* GdTiSi2 in Pmn21: DFT (PBE) G 67 GPa, Young's modulus E 167 GPa
* monoclinic HgAgNaO<sub>2</sub> in No. 9: r²SCAN+rVV10 cell volume per atom 16 A^3/atom
* rock-salt RhH, no spin: DFT (PBE) formation energy per atom 0.1 eV/atom
* Ni3GeBiS2 in C2/m: r²SCAN+rVV10 formation energy per atom -0.3 eV/atom